{"compound": "PdCaO3", "space_group": "#194", "method": "mBJ", "m_h* (harmonic average over directions) [m_e]": 2.516}
{"compound": "C17H22B10", "space_group": "#2", "method": "r2SCAN+D3(BJ)", "remark": "doubtful", "m_h* (harmonic average over directions) [m_e]": 5.446}